First-principles data

Q: What does r²SCAN with spin–orbit coupling give for conduction electrons in tantalum triselenide (P21/m, monoclinic) (remark: The undoped crystal's own electrons and holes change the coefficient by 10 μV/K or more up to 10²⁰ per cm³ at 300 K, up to 10²⁰ at 600 K and up to 10²¹ at 900 K, and the second set's often at heavier doping and lower temperature too. Those values, of which some even have their sign reversed, hang on the overlap, and on giving electrons and holes the same relaxation time. r2SCAN can close a real gap. HSE06 gives these bands no gap)?
A: The Seebeck coefficient at 600 K and a carrier concentration of 1e+18 cm⁻³ is 24 μV/K, the Seebeck coefficient at 600 K and a carrier concentration of 1e+19 cm⁻³ is 23 μV/K, the Seebeck coefficient at 600 K and a carrier concentration of 1e+20 cm⁻³ is 13 μV/K and the Seebeck coefficient at 600 K and a carrier concentration of 1e+21 cm⁻³ is -23 μV/K.

Task: estimate the r²SCAN+U result for FeSbO4 (Cmmm) (remark: without LO-TO splitting).
Answer: top zone-centre optical mode 759 cm^-1